HSE06 gives rhombohedral NdNaSe₂ (space group No. 166) a calculated band gap of 2.5 eV.

PBEsol predicts that monoclinic Bi₃Cd₂Ba₄As (space group No. 8) has a transverse speed of sound in a polycrystal of 1.574 km/s and an elastic Debye temperature of 157.2 K.

PBEsol gives tetragonal Cu₃AuLi₂ (space group No. 123) a density of states within about 0.2 eV of the Fermi level of 0.305 states/eV per atom.

LDA predicts that monoclinic Y₄Se₃STe₂ (space group No. 5) has a volume of 30 Å³ per atom.

PBEsol predicts that rhombohedral WCl₃ (space group No. 167) (remark: doubtful: a missing or small moment may come from starting with too little spin, or none; without LO-TO splitting) has a highest zone-center phonon frequency of 385 cm⁻¹.

PET-OMAD-S (machine-learned potential) predicts that tetragonal Bi₄GaIn₃ (space group No. 121) has a formation energy of 0.1 eV per atom.

vdW-DF3-opt1 predicts that Au3Ni (space group P63/mmc) has a volume of 16 Å³ per atom.

GAM predicts that trigonal Sc₂MgGeO₆ (space group No. 164) has a volume of 13 Å³ per atom.

HSE06 predicts that tetragonal NiAuP (space group No. 129) (remark: doubtful: it includes the strain energy of another functional's geometry) has a formation energy of 0.0 eV per atom.

PBEsol+DMFT predicts that tetragonal Mn₃Al₂Nb (space group No. 123) (using the HfAl₂Mn₃ cell parameters) has a calculated band gap of 0.0 eV.

WC gives cubic ZnCuTiMg (space group No. 216) a density of states within about 0.2 eV of the Fermi level of 0.518 states/eV per atom and a mean Fermi velocity of 4.304 10⁵ m/s.

MACE-MPA-0 (machine-learned potential) gives rhombohedral NiSiO₃ (space group No. 148) ([0001] axis strained by -2.25%, remaining dimensions unchanged) (remark: without LO-TO splitting) a highest zone-center phonon frequency of 793 cm⁻¹.

PBEsol0 gives rhombohedral FeBiO₃ a net magnetic moment of 0.0 μB per atom. As measured, FeBiO3 (perovskite) has a saturation moment per atom of 0.01 μB (in a saturating field, 5 K, weak ferromagnetism of canted antiferromagnet, epitaxial film, SQUID magnetometry).

PBEsol gives chalcopyrite CdGeP2 (space group I-42d) (-3% biaxial strain in the (110) plane) a lowest optical phonon at the zone centre (negative if imaginary) of 53.92 cm⁻¹.

MACE-MPA-0+D3(BJ) (machine-learned potential) gives rhombohedral ZrS₂ (space group No. 166) ((0001) in-plane biaxial strain of +3%) a volume of 24 Å³ per atom.

HSE06 gives orthorhombic Zn₄SnTe₅ (space group No. 44) a density of 5.318 g/cm³, a mean distance to the nearest neighbour of 2.699 Å, a lattice constant a of 4.365 Å, a lattice constant b of 23.38 Å, a lattice constant c of 6.232 Å and a mean distance from the Te site to its first shell of neighbours of 2.713 Å.

BEEF-vdW predicts that tetragonal BaTeSe₂ (space group No. 99) ((001) in-plane biaxial strain of -1%) has an energy relative to the unstrained cell of 2.619 meV/atom and a mean in-plane stress, positive in tension of -1.279 GPa.

PBEsol predicts that monoclinic Al₄Au₄Sc₂YLa (space group No. 12) (remark: without LO-TO splitting) has a highest zone-center phonon frequency of 335 cm⁻¹.

AM05 predicts that tetragonal AlMoNbTi (space group No. 99) has a calculated band gap of 0.0 eV.

r2SCAN gives orthorhombic ZnCdGeO₄ (space group No. 26) a mean electron effective mass of 0.18 electron masses.

PBEsol gives tetragonal TiSi₃O₈ (space group No. 81) a volume of 17 Å³ per atom.

HSEsol gives monoclinic Ru₂BaS₄O₂ (space group No. 5) (remark: doubtful) a calculated band gap of 0.5 eV.

SevenNet-0 (machine-learned potential) predicts that CrSi2-type TaGe₂ (at a pressure of 10 GPa) (remark: without LO-TO splitting) has a highest zone-center phonon frequency of 234 cm⁻¹.

HSE06 gives La2PdIrGa4 (space group Amm2) a formation energy of -0.9 eV per atom.

LDA predicts that tetragonal Si₃Ge₂Sn (space group No. 119) (uniaxial [001] strain of +1.2%) has an energy relative to the unstrained cell of 0.942 meV/atom and a uniaxial stress, positive in tension of 1.168 GPa.

PET-OMAD-S (machine-learned potential) gives rhombohedral AlScN₂ (space group No. 166) (at a pressure of 2.5 GPa) (remark: without LO-TO splitting) a highest zone-center phonon frequency of 680 cm⁻¹.

PBEsol+DMFT predicts that monoclinic Cr₂PbI₆ (space group No. 12) has a largest lasting moment of a d shell in the paramagnet of 4.042 μB and a largest instantaneous moment of a d shell of 4.101 μB.

r2SCAN predicts that AgAuO2 (space group Pmmm) (on the lattice of AgCuO2) has a density of states within about 0.2 eV of the Fermi level of 0.237 states/eV per atom, a mean Fermi velocity of 3.503 10⁵ m/s, a Drude plasma energy (mean over directions) of 2.572 eV and a resistivity times mean free path, ρλ (mean over directions) of 29.96 10⁻¹⁶ Ω m².

HSE06 predicts that tetragonal InPt₂Mg (space group No. 139) ((001) in-plane biaxial strain of -1.5%) has a calculated band gap of 0.0 eV.

LDA (VWN) predicts that Sc3Co6CdIn2 (space group C2/m) has a density of states within about 0.4 eV of the Fermi level of 0.908 states/eV per atom.

r2SCAN gives In2GaSb2As (space group P3m1) a volume of 31 Å³ per atom.

PET-OMAD-S (machine-learned potential) predicts that rhombohedral BiScS₃ (space group No. 161) (uniaxial [11̄00] strain of -1.6%) has a volume of 23 Å³ per atom.